[r²SCANh] tetragonal FeLi₄Sb₂ [P4₂22]: band gap by r2SCANh = 0.99 eV, excess of the least direct gap over the band gap by r2SCANh = 0.00 eV
[r²SCANh] orthorhombic CrPS [Pmn2₁]: band gap by r2SCANh = 1.25 eV, excess of the least direct gap over the band gap by r2SCANh = 0.21 eV